r2SCAN gives hexagonal TiH2 (space group #194) a magnetic moment of 0.00 μB/atom.

r2SCAN predicts that rhombohedral W5Os3B2C5 (space group #160) has a calculated density of 16.29 g cm⁻³, a formation energy with respect to competing phases of 81 meV per atom, a cohesive energy of the solid of 7.75 eV per atom and an electronic density of states at the Fermi level N(EF) of 0.25 per eV per atom.

r2SCAN predicts that hexagonal Mg3Cd5B4 (space group #187) has a calculated density of 6.16 g cm⁻³, a formation energy with respect to competing phases of 18 meV per atom, a cohesive energy of the solid of 3.03 eV per atom and an electronic density of states at the Fermi level N(EF) of 0.22 per eV per atom.

r2SCAN+rVV10 gives cubic CsAg (space group #221) a ΔEf of 0.14 eV per atom.

r2SCAN+rVV10 predicts that trigonal Bi2Sn3I6 (space group #164) has a calculated density of 5.80 g cm⁻³, a formation energy with respect to competing phases of 20 meV per atom and a cohesive energy of the solid of 2.61 eV per atom.

r2SCAN gives hexagonal Zr6NiSb2 (space group #189) an atomic volume of 21.4 Å^3/atom.

LDA predicts that orthorhombic Li2BeO2 (space group #45) (compare: structure) has a volume V calculated within the local density approximation (LDA) of 7.33 Å^3/atom and an E_f (LDA) of -2.460 eV per atom.

r2SCAN predicts that rhombohedral LaSI (space group #166) has a magnetic moment of 0.00 μB/atom.

PBE gives hexagonal Nd3CoNi2Ga3 (space group #189) a shear modulus G of 19 GPa and a Young's modulus of elasticity of 53 GPa.

r2SCAN+U predicts that Li9Fe5O14 (space group P1) has a calculated density of 3.93 g cm⁻³ and a formation energy with respect to competing phases of 22 meV per atom.

r2SCAN predicts that rhombohedral CoFe2VO6 (space group #146) has a largest site-resolved magnetic moment of 3.70 μB, a magnetization of 0.24 T, an abs(P(EF)) of 100 % and a FM stabilisation energy against the most favourable competing order of -98.5 meV per magnetic atom.

PBE gives tetragonal PrOs4B4 (space group #86) a compression modulus of 256 GPa.

r2SCAN+rVV10 gives orthorhombic WP2 a calculated density of 9.26 g cm⁻³, a formation energy with respect to competing phases of -51 meV per atom, a cohesive energy of the solid of 5.59 eV per atom and an electronic density of states at the Fermi level N(EF) of 0.18 per eV per atom. In experiments on WP2 (Cmc21), the density is 9.17 g/cm³ (MoP2 type).

r2SCAN predicts that tetragonal HoAu3 (space group #139) (spin polarisation off) has a compression modulus of 118 GPa.

r2SCAN predicts that Pr2O3 (space group P63/mmc) has a ΔEf of -3.47 eV per atom. In the lab, Pr2O3 (phase not stated) shows a formation enthalpy of -1860 kJ/mol, or -3.856 eV/atom (298 K).

PBEsol+U+V gives triclinic Fe2OBr4 (space group #2) (element: Fe) an average linear-response Hubbard U of 5.36 eV, a linear-response inter-site V averaged over the ligands of 0.32 eV and a d character of the VBM (PBEsol+U+V) of 6 %.